First-principles data

Formula, Case, Functional, Remark, Result
bond-breaking step CH3CH2OH* → CH3CHOH* + hydrogen adatom on rhodium (111) with a preadsorbed CH2CHCH2 density of 3.0 nm⁻², 1.01 nm² cell, r2SCAN+rVV10//rev-vdW-DF2, the same calculation in rev-vdW-DF2 missed its lab check on clean surfaces' barriers; the slab's lower magnetic state isn't used; it binds differently on the clean surface, "E_TS(covered) − E_TS(clean), both relative to the gas phase 0.18 eV"
monoclinic O2Zr, "C_i, net spin 0 μB at charge 0 and 1 μB at charge -1, in a metastable form at charge 0", DD-r2SCAN + one-dimensional multiphonon theory with HSE06 coupling, "one charge is never the lowest (negative U); a lower electronic state was found; the host also self-traps holes; from an extrapolated curve; other routes probably dominate; depends on where the coupling is taken; such values missed their lab check badly, and real capture can be far faster", hole capture cross section by direct multiphonon emission at 300 K for the defect in charge state -1 1.3e-23 cm²
"NH2/NH-terminated β-Si3N4(0001) (6.0 NH2 nm⁻², 6.0 NH nm⁻²)", "reaction N-H* + Cu(hfac)2 → N-Cu(hfac)* + Hhfac (first ligand exchange), 1.50 nm² cell", rev-vdW-DF2//r2SCAN+rVV10, not checked against measurements, "precursor-state adsorption energy before reaction (negative = bound) -1.18 eV; E_rxn (separated products vs. separated reactants) 0.33 eV; reaction energy from separated reactants to separated products, best site found -0.18 eV; pre-desorption reaction energy, from separated reactants to adsorbed products -0.06 eV; E_des of the gaseous product 0.39 eV"
amorphous In-Ga oxide (In:Ga = 1:1), "O atom (bonded to 2 In and 1 Ga; 3.17 Å from the defect) at an O vacancy holding one H (charge +1; as H on metal; the missing O was bonded to 1 In and 2 Ga; nearest metals Ga at 1.6 Å, In at 2.2 Å, Ga at 2.8 Å, In at 3.4 Å and Ga at 3.6 Å)", DFT-r2SCAN, such values missed their lab check; a learned potential made the glass; includes a lasting rearrangement of the glass, ¹⁷O NMR quadrupolar coupling parameter C_Q 5.20 MHz; η_Q 0.18